First-principles data

Q: What does DFT-PBEsol give for Br4 Li3 Na1 [Pm-3m, No. 221]?
A: The effective mass of electrons is 0.33 m₀.

Q: What does hybrid DFT (HSE06) give for H1 I2 Rb1 [I4/mcm, No. 140]?
A: The effective mass of electrons is 0.31 m₀.

Q: What does DFT-PBEsol give for ZnC4H4Se2S2 [C2] (remark: doubtful)?
A: The effective mass of electrons is 1.61 m₀.

Task: estimate the DFT-PBEsol result for K2TlAsBr6 [R3].
Answer: effective mass of electrons 0.36 m₀

Q: What does DFT-PBEsol give for Be1 Ge1 Na2 S1 Se3 [P1, No. 1] (remark: doubtful)?
A: The effective mass of electrons is 1.76 m₀.

Task: estimate the r2SCAN+D4 result for Ca1 I1 O6 Rb1 Sr1 [R3, No. 146].
Answer: effective mass of electrons 0.60 m₀

Q: What does DFT (r2SCAN) give for As1 Be2 Na2 P1 [Imma, No. 74]?
A: The effective mass of electrons is 0.51 m₀.

Q: What does r2SCAN+SOC give for Li2CaTiO4 [I-42m]?
A: The effective mass of electrons is 6.91 m₀.

Q: What does DFT (LDA) give for Ge1 Sr1 Te2 [R-3m, No. 166]?
A: The effective mass of electrons is 0.18 m₀.

Q: What does DFT (LDA) give for Al1 In1 N3 Sc1 [P3m1, No. 156]?
A: The effective mass of electrons is 0.51 m₀.

Q: What does r2SCAN+D3(BJ) give for Ca1 Se3 Sn2 [Immm, No. 71]?
A: The effective mass of electrons is 0.18 m₀.

Task: estimate the DFT-PBEsol result for Al1 Cd1 In1 Te4 [I-4, No. 82].
Answer: effective mass of electrons 0.13 m₀

Q: What does DFT (r2SCAN) give for Ba2 Bi1 K1 O1 [P4/mmm, No. 123]?
A: The effective mass of electrons is 0.15 m₀.

Q: What does hybrid DFT (HSE06) give for Al1 In1 Li2 Se4 [I-4, No. 82]?
A: The effective mass of electrons is 0.28 m₀.

Q: What does DFT (LDA) give for In1 N4 Sc1 Y2 [I4/mmm, No. 139]?
A: The effective mass of electrons is 0.14 m₀.

Task: estimate the SOGGA result for Cl4 Hg1 Pb1 Tl2 [C2/m, No. 12].
Answer: effective mass of electrons 0.34 m₀